First-principles data

r2SCAN gives LaPt4AuGa2 (#166) a density of 14.02 g/cm³, a mean distance to the nearest neighbour of 2.659 Å, a lattice constant a of 4.256 Å, a lattice constant c of 28.44 Å and a mean distance from the Au site to its 8 nearest neighbours of 2.794 Å.

r2SCAN predicts that Mg2PdCu3 (R-3m) has a density of 6.507 g/cm³, a mean distance to the nearest neighbour of 2.599 Å, a lattice constant a of 4.867 Å, a lattice constant c of 12.90 Å and a mean distance from the Pd site to its 6 nearest neighbours of 2.568 Å.

PBEsol predicts that FeNi2Te4 (#12) has a density of 8.454 g/cm³, a mean distance to the nearest neighbour of 2.549 Å, a lattice constant a of 12.25 Å, a lattice constant b of 3.870 Å, a lattice constant c of 6.593 Å and a β of the conventional cell of 120.7 °.

r2SCAN predicts that BaLaFeSnO6 (#7) (alternating spin-up and spin-down (001) planes) has a density of 6.868 g/cm³ and a mean distance to the nearest neighbour of 2.136 Å.

r2SCAN gives YNi2Cd (#194) a density of 7.622 g/cm³, a mean distance to the nearest neighbour of 2.674 Å, a lattice constant a of 4.408 Å, a lattice constant c of 8.252 Å and a mean distance from the Cd site to its 6 nearest neighbours of 2.656 Å.

r2SCAN predicts that Ruddlesden–Popper Ba3Zr2O7 has a density of 6.073 g/cm³, a mean distance to the nearest neighbour of 2.264 Å, a lattice constant a of 4.204 Å, a lattice constant c of 21.85 Å and a mean distance from the Zr site to its 6 nearest neighbours of 2.105 Å.

rev-vdW-DF2 gives Nb2Pt2Se5Te3 (#156) a density of 7.964 g/cm³, a mean distance to the nearest neighbour of 2.632 Å, a lattice constant a of 3.737 Å, a lattice constant c of 23.34 Å and a mean distance from the Nb site to its 6 nearest neighbours of 2.700 Å.

r2SCAN predicts that Ti6ZnBi2 (P-62m) has a density of 7.538 g/cm³, a mean distance to the nearest neighbour of 2.683 Å, a lattice constant a of 7.255 Å, a lattice constant c of 3.724 Å and a mean distance from the Ti site to its first shell of neighbours of 2.999 Å.

PBEsol gives cubic Laves phase LaAl2 (Fd-3m) a density of 4.892 g/cm³, a mean distance to the nearest neighbour of 3.014 Å, a lattice constant a of 8.061 Å and a mean distance from the La site to its 16 nearest neighbours of 3.379 Å. Measurements on it find a density of 4.74 g/cm³ (X-ray density) and a = 8.16 Å (C15 (Cu2Mg type)).

r2SCAN gives ThTlAuSe3 (#63) a density of 8.518 g/cm³, a mean distance to the nearest neighbour of 2.797 Å, a lattice constant a of 4.259 Å, a lattice constant b of 14.55 Å, a lattice constant c of 10.95 Å and a mean distance from the Au site to its 4 nearest neighbours of 2.652 Å.

r2SCAN predicts that Sn4Te5S (#12) has a density of 6.074 g/cm³, a mean distance to the nearest neighbour of 2.945 Å, a lattice constant a of 18.20 Å, a lattice constant b of 4.278 Å, a lattice constant c of 8.382 Å and a β of the conventional cell of 106.4 °.

PBEsol predicts that Li2SiS2Se (#44) has a density of 2.536 g/cm³, a mean distance to the nearest neighbour of 2.225 Å, a lattice constant a of 3.701 Å, a lattice constant b of 11.41 Å, a lattice constant c of 5.735 Å and a mean distance from the Li site to its 4 nearest neighbours of 2.437 Å.

r2SCAN predicts that Au3Hg2In3Se8 (P-4) has a density of 7.263 g/cm³, a mean distance to the nearest neighbour of 2.621 Å, a lattice constant a of 6.094 Å, a lattice constant c of 12.12 Å and a mean distance from the Au site to its 4 nearest neighbours of 2.609 Å.

r²SCAN+rVV10 gives Li2TeS4 (#121) a density of 2.680 g/cm³, a mean distance to the nearest neighbour of 2.368 Å, a lattice constant a of 6.320 Å and a mean distance from the Te site to its 4 nearest neighbours of 2.300 Å.

r2SCAN gives Zr3As4 (I-43d) (-0.8% uniaxial strain along [001]) a density of 7.016 g/cm³, a mean distance to the nearest neighbour of 2.775 Å, a shortest distance from As to its first shell of neighbours of 2.771 Å, a longest distance from As to its first shell of neighbours of 3.087 Å and a mean transverse strain of 0.211 %.

r2SCAN predicts that Ir3Ni4 (#12) has a density of 15.79 g/cm³, a mean distance to the nearest neighbour of 2.538 Å, a lattice constant a of 8.010 Å, a lattice constant b of 3.678 Å, a lattice constant c of 5.875 Å and a β of the conventional cell of 99.64 °.